bare m-HfO2(001) surface, surface Hf atom (bonded to 4 O, and to C and F of the adsorbate; 0.8 Å below the adsorbate-free surface's top heavy atom) beside intact adsorbed hexafluorobutadiene, surface coverage 0.95 nm⁻²; r2SCAN ΔSCF on r2SCAN+rVV10 geometries (remark: its lab check passed, but had no case like this; the surface is metastable, as it has a lower form; its calibration, in a metal, may not carry over; at best metastable, as a reacted form is lower; a bond of the surface opens; less sure for a transition metal in a compound); core-level Hf 4f7/2 binding energy (from the vacuum level of the adsorbate-free surface, calibrated to one measured line): 21.99 eV